formula; symmetry; case; functional; surface energy [J/m2]
CaGe4O9; C2; (20-1) surface; r²SCAN; 1.27
(110)-oriented Ga2TeS2 surface; #109; -; r2SCAN+rVV10; 0.66
(221)-oriented Mn6FeRh surface; #123; -; r²SCAN; 2.15
(112)-oriented Nb5Si3 surface; #140; -; r²SCAN; 2.41